DFT results

* bare Cu(111) versus methylated amorphous SiO2 (a model of SiOCH), with 2.8 Si-CH3 and 1.4 OH per nm², initial uptake of RuO4 after the inhibitor pivalic acid (100 Pa; a layer with a one-molecule gap in each cell wherever it stays), precursor at 10 Pa: transition-state theory on rev-vdW-DF2//r²SCAN+rVV10 (no better than guessing on published processes) (remark: this method missed its lab check on sticking probabilities; first steps on ideal surfaces, not a film's selectivity; one patch of a glass that a learned potential made; the slab may have a lower form; this approach missed its lab check on selectivity; uptake on Cu(111) is rough; uptake on SiOCH may be too low) log10 of the uptake rate on Cu(111) over that on SiOCH (150 °C) 13.8, log10 of the uptake rate on Cu(111) over that on SiOCH (250 °C) 11.9, log10 of the uptake rate on Cu(111) over that on SiOCH (350 °C) 10.6